DFT results

PBE0-D3(BJ)//ωB97X-D3(BJ) run on the gas-phase dissociation SiHBr2I → SiHBrI + Br (remark: not checked against measurements) finished: D_0 = 3.74 eV
CCSD(T)//ωB97X-D3(BJ) run on cleavage of the CF2ClCF2–Cl bond in gas-phase CF2ClCF2Cl, parent molecule: 1,2-dichlorotetrafluoroethane (remark: not checked against measurements) finished: D_0 = 3.58 eV
PBE0-D3(BJ)//ωB97X-D3(BJ) run on the gas-phase dissociation i-C4H10 → iBu + H, parent molecule: isobutane (remark: not checked against measurements) finished: D_0 = 4.16 eV
ωB97M-V//ωB97X-D3(BJ) run on the gas-phase dissociation Co(allyl)(CO)3 → Co(CO)3 + allyl (remark: not checked against measurements; the double hybrid and the other functionals disagree) finished: D_0 = 2.11 eV